Simulation summary

gamma-magnesium silver antimonide by RPBE (remark: without dispersion, so weakly bound layers or chains may lie too far apart) → lattice parameter a 6.645 Å
amorphous 5:1:6 indium-gallium-zinc oxide, In atom (with a share of the trapped electrons; neighbours O at 2.18, 2.19 and 2.21 Å; nearest metal Zn at 2.62 Å; 5.62 Å from the defect) at interstitial H (charge -1; as a hydroxyl; nearest metals Zn at 2.3 Å, Zn at 2.3 Å, Zn at 2.5 Å, In at 2.6 Å and Ga at 2.7 Å) by DFT (r2SCAN) (remark: a learned potential made the glass; it may ionize in a larger cell; metals trap two of the electrons, and in HSE06 such forms are almost never as stable as charge +1; includes a lasting rearrangement of the glass) → defect-induced increase in the s-electron population of the atom's sphere 0.22